Within HSE06, L10 PtPd (P4/mmm) is found to have a formation energy of 0.01 eV/atom.

Within optB86b-vdW, orthorhombic Y₂Sc₂InN₅ (Immm) (remark: doubtful: it includes the strain energy of another functional's geometry) is found to have a formation energy of -1.57 eV/atom.

Within PET-MAD-S 1.6 (machine-learned potential), Cr3Si-type Nb₃Si is found to have a formation energy of -0.41 eV/atom.

tetragonal Mg₄As₂O (I4/mmm) was studied in r2SCAN, where its formation energy equals -1.33 eV/atom.

cubic AuPdSb (F4̄3m) was studied in RPA@r2SCAN, where its formation energy equals 0.00 eV/atom.

Within r2SCAN+SOC, rhombohedral Sn₂GeSi₅ (R3m) is found to have a formation energy of 0.14 eV/atom.

rhombohedral CdPbPAs (R3m) was studied in HSE06 (remark: doubtful: it includes the strain energy of another functional's geometry), where its formation energy equals 0.02 eV/atom.

Within PET-OMat-S (machine-learned potential), tetragonal Ti₂Ni₃Al (P4/mmm) is found to have a formation energy of -0.46 eV/atom.